First-principles data

DFT (PBEsol) predicts that Ti8Mg3Cd in C2/m has a crystallographic density Dx of 4.354 g/cm3, a nearest-neighbor distance averaged over all atoms of 2.781 Å, a unit-cell parameter a of 7.900 Å, a lattice parameter b of 7.989 Å, a length of lattice vector c of 7.148 Å and a lattice parameter β (conventional cell) of 106.1 °. DFT (r2SCAN) predicts that Na3In3SeS5 in P31m has a crystallographic density Dx of 4.171 g/cm3, a nearest-neighbor distance averaged over all atoms of 2.702 Å, a unit-cell parameter a of 6.633 Å, a length of lattice vector c of 6.821 Å, a mean bond length at the Se site for 6-fold coordination of 2.847 Å and a mean bond length at the S site for 6-fold coordination of 2.788 Å. DFT (r2SCAN) predicts that Ca4SbCl5 in Immm has a crystallographic density Dx of 2.716 g/cm3, a nearest-neighbor distance averaged over all atoms of 2.862 Å, a unit-cell parameter a of 4.380 Å, a lattice parameter b of 7.857 Å, a length of lattice vector c of 16.32 Å and an average distance from the Ca site to its first coordination shell of 2.942 Å. r²SCAN+D3(BJ) gives TePI in P3m1 a crystallographic density Dx of 5.322 g/cm3, a nearest-neighbor distance averaged over all atoms of 2.785 Å, a unit-cell parameter a of 3.929 Å, a length of lattice vector c of 6.663 Å and an average P-site bond length (6 nearest neighbors) of 2.826 Å.